Computed values

When MgAgAs-type NiErSb (-2.25% biaxial strain in (001), no Poisson relaxation) is calculated with PBEsol, the net magnetic moment is 0.95 μB per atom.
When Mn9HfO20 in #12 is calculated with r2SCAN, the net magnetic moment is 0.90 μB per atom.
When NiPtCo6Fe6 in #99 (ε_biax = +0.5% in the (100) plane) is calculated with PBE, the net magnetic moment is 2.01 μB per atom.
When CuMgO2 in #156 (ordering with P3m1 symmetry, 38% of pairs unlike) is calculated with PBE+U (remark: doubtful), the net magnetic moment is 0.13 μB per atom.